Computed values

crystal & symmetry & system & theory & remark & result \\
\hline
orthorhombic MoNb$_{2}$S$_{8}$V & Pmm2 & neutral Nb vacancy (Vac$_\text{Nb}$) (site 2 of 2), 24-atom simulation cell & rVV10 & - & density of states within about 0.4 eV of the Fermi level 0.596 states/eV per atom; net spin moment of the cell 0.000 μB; largest spin moment on one atom 0.000 μB \\
monoclinic Al$_{6}$CuNi$_{3}$Pt$_{2}$ & Cm & - & HSE06 & - & density of states within about 0.4 eV of the Fermi level 0.222 states/eV per atom \\
Au7AgIn2Sn2 & C2/m & Al substituting for Sn, 1 in 4 & r2SCAN+SOC & doubtful & density of states within about 0.4 eV of the Fermi level 0.357 states/eV per atom \\
orthorhombic O$_{2}$Pb & Pnma & Fe-for-Pb substitution (Fe$_\text{Pb}$), 1 out of 8 & r2SCAN & - & density of states within about 0.4 eV of the Fermi level 0.126 states/eV per atom; spin polarisation near the Fermi level -30.47 %; net spin moment of the cell 2.874 μB; largest spin moment on one atom 2.108 μB \\
ZrTi2TaN4 & P2/m & - & BEEF-vdW & - & density of states within about 0.4 eV of the Fermi level 0.424 states/eV per atom \\
rhombohedral Mo$_{5}$N$_{6}$W & R32 & - & EV93 & - & density of states within about 0.4 eV of the Fermi level 0.570 states/eV per atom \\
L12 AuCu$_{3}$ & - & In-for-Cu substitution (In$_\text{Cu}$), 1 out of 24 & AM05 & - & density of states within about 0.4 eV of the Fermi level 0.307 states/eV per atom \\
Rb2Al3 & I4/mmm & - & PBEsol & - & density of states within about 0.4 eV of the Fermi level 0.178 states/eV per atom \\
monoclinic Co$_{4}$Ge$_{4}$Hf$_{3}$ & C2/m & - & optB88-vdW & - & density of states within about 0.4 eV of the Fermi level 0.684 states/eV per atom \\
tetragonal ordered Ta$_{0.75}$Nb$_{0.25}$Ru & P4/mmm & - & r2SCAN+SOC & - & density of states within about 0.4 eV of the Fermi level 0.770 states/eV per atom \\
tetragonal BaO$_{10}$ & P4/mmm & - & rev-vdW-DF2 & - & density of states within about 0.4 eV of the Fermi level 0.930 states/eV per atom \\
NbRu2Al & Fm-3m & Mg substituting for Nb, 1 in 8 & LDA & - & density of states within about 0.4 eV of the Fermi level 0.440 states/eV per atom \\